Computed values

We ran vdW-DF-cx on Al$_3$CoCu$_2$(11$\bar{2}$0) surface (No. 156) (film 6.8 angstroms in thickness) (remark: doubtful: it includes the strain energy of another functional's geometry) and found that its γ$_{surf}$ is 1.83 J/m².

We ran DFT (PBEsol) on CoCu$_5$Ni$_4$(110) surface (No. 12) (film 10.1 angstroms in thickness) and found that its γ$_{surf}$ is 2.39 J/m².

When CoGeNi(10$\bar{1}$0) surface (No. 189) (film 11.4 angstroms in thickness) is calculated with DFT (PBEsol) (remark: doubtful), the γ$_{surf}$ is 2.05 J/m².

When corundum-type O$_3$V$_2$(10$\bar{1}$1) surface (film 4.0 angstroms in thickness) is calculated with HISS (remark: doubtful: it includes the strain energy of another functional's geometry), the γ$_{surf}$ is 2.44 J/m².

We ran rev-vdW-DF2 on the (110) surface of MgPd5Al4 (P4/mmm) (8.6 Å film) (remark: doubtful: it includes the strain energy of another functional's geometry) and found that its γ$_{surf}$ is 1.39 J/m².

We ran PET-OMat-S (machine-learned potential) on the (0001) surface of Sc3Rh2 (P-3m1) (16.6 Å film) and found that its γ$_{surf}$ is 0.87 J/m².

We ran DFT (PBEsol) on AgCa$_4$CuN$_2$(010) surface (No. 38) (film 7.0 angstroms in thickness) and found that its γ$_{surf}$ is 1.07 J/m².

We ran r2SCAN meta-GGA on HfNTi(11$\bar{2}$0) surface (No. 156) (film 12.4 angstroms in thickness) and found that its γ$_{surf}$ is 2.36 J/m².

When N$_5$Ti$_2$V$_2$Zr(110) surface (No. 139) (film 6.4 angstroms in thickness) is calculated with HSE06 hybrid DFT (remark: doubtful: it includes the strain energy of another functional's geometry), the γ$_{surf}$ is 0.48 J/m².

We ran vdW-DF-cx on InNiPdZn(110) surface (No. 216) (film 4.3 angstroms in thickness) (remark: doubtful: it includes the strain energy of another functional's geometry) and found that its γ$_{surf}$ is 1.31 J/m².

When the (100) surface of Sr2Pd2Bi3 (C2/m) (10.6 Å film) is calculated with r2SCAN meta-GGA, the γ$_{surf}$ is 0.39 J/m².

We ran HSE06 hybrid DFT on the (100) surface of Ag2Al (P4/nmm) (10.0 Å film) (remark: doubtful: it includes the strain energy of another functional's geometry) and found that its γ$_{surf}$ is 0.91 J/m².

When BaCu$_2$Se$_2$(11$\bar{2}$0) surface (No. 164) (film 4.2 angstroms in thickness) is calculated with PET-MAD-S 1.6 (machine-learned potential), the γ$_{surf}$ is 0.30 J/m².

When Ir$_2$Si(001) surface (No. 62) (film 15.3 angstroms in thickness) is calculated with optB86b-vdW (remark: doubtful: it includes the strain energy of another functional's geometry), the γ$_{surf}$ is 2.38 J/m².

When the (11-20) surface of delafossite ScAgO2 (R-3m) (8.0 Å film) is calculated with optB88-vdW, the γ$_{surf}$ is 1.30 J/m².

We ran r2SCAN meta-GGA on FeO$_6$Sb$_2$(100) surface (No. 136) (film 9.4 angstroms in thickness) and found that its γ$_{surf}$ is 1.28 J/m².

We ran HSE06 hybrid DFT on PbSn$_2$Te$_3$(100) surface (No. 71) (film 11.2 angstroms in thickness) (remark: doubtful: it includes the strain energy of another functional's geometry) and found that its γ$_{surf}$ is 0.35 J/m².

We ran r2SCAN meta-GGA on Heusler Fe$_2$GeMn(110) surface (film 4.0 angstroms in thickness) (remark: doubtful: it includes the strain energy of another functional's geometry) and found that its γ$_{surf}$ is 1.10 J/m².

We ran r2SCAN+rVV10 on CrF$_6$Na(001) surface (No. 225) (film 8.1 angstroms in thickness) (remark: doubtful: the reference from which the result counts may be unsound) and found that its γ$_{surf}$ is 0.05 J/m².

We ran r2SCAN meta-GGA on the (110) surface of TiMo2Al (F-43m) (4.4 Å film) and found that its γ$_{surf}$ is 2.26 J/m².

We ran r2SCAN meta-GGA on Ga$_6$La$_2$Ni(110) surface (No. 225) (film 9.4 angstroms in thickness) and found that its γ$_{surf}$ is 1.07 J/m².

We ran r2SCAN meta-GGA on AgAuMgSr(11$\bar{2}$0) surface (No. 160) (film 14.0 angstroms in thickness) and found that its γ$_{surf}$ is 0.78 J/m².

When the (0001) surface of Mn3N2 (R-3c) (6.8 Å film) is calculated with r2SCAN meta-GGA, the γ$_{surf}$ is 1.30 J/m².

We ran HSE06 hybrid DFT on the (100) surface of SrAu2Al2 (I4/mmm) (8.6 Å film) (remark: doubtful: it includes the strain energy of another functional's geometry) and found that its γ$_{surf}$ is 1.03 J/m².

We ran MACE-MPA-0 (machine-learned potential) on BrCl$_4$Na$_5$(010) surface (No. 12) (film 6.0 angstroms in thickness) and found that its γ$_{surf}$ is 0.37 J/m².

When the (110) surface of ZrIrPdAl (F-43m) (4.5 Å film) is calculated with r2SCAN+rVV10 (remark: doubtful: it includes the strain energy of another functional's geometry), the γ$_{surf}$ is 1.79 J/m².

We ran PBEsol+D3(BJ) on the (100) surface of Na2LiPSe4 (I-4) (14.2 Å film) (remark: doubtful: it includes the strain energy of another functional's geometry) and found that its γ$_{surf}$ is 0.41 J/m².

We ran r2SCAN meta-GGA on Cd$_5$HgO$_6$(010) surface (No. 12) (film 15.0 angstroms in thickness) and found that its γ$_{surf}$ is 1.51 J/m².

We ran PET-OMat-S (machine-learned potential) on F$_4$FeMg(001) surface (No. 15) (film 7.1 angstroms in thickness) and found that its γ$_{surf}$ is 0.50 J/m².

When Al$_5$Co$_4$Mn(110) surface (No. 123) (film 4.0 angstroms in thickness) is calculated with PBEsol+SOC, the γ$_{surf}$ is 2.41 J/m².

We ran DFT (PBEsol) on Cd$_4$MgTe$_5$(11$\bar{2}$0) surface (No. 160) (film 4.6 angstroms in thickness) and found that its γ$_{surf}$ is 0.25 J/m².

We ran HSE06 hybrid DFT on Ca$_3$Ga$_3$Ni$_2$(010) surface (No. 12) (film 6.1 angstroms in thickness) (remark: doubtful: it includes the strain energy of another functional's geometry) and found that its γ$_{surf}$ is 1.18 J/m².